[rev-vdW-DF2] amorphous SiO2 with 4.1 OH per nm², band of the skeletal bend at N bonded to two C and Hf (mixed with the skeletal bend at Hf bonded to N and three O; one mode per cell) at the reacting site after the step (O)2Hf(NEtMe)2* + H2O → (O)2Hf(NEtMe)(OH)* + HNEtMe (earlier: Hf(NEtMe)4 binds at O-H and loses NEtMe as HNEtMe, then the grafted group loses NEtMe as HNEtMe to another O-H), 1.5 nm² cell (remark: not checked against measurements; one small patch, and a learned potential made the glass; the product may have lower forms): I_IR per cell (E ⊥ surface) = 2.3 km/mol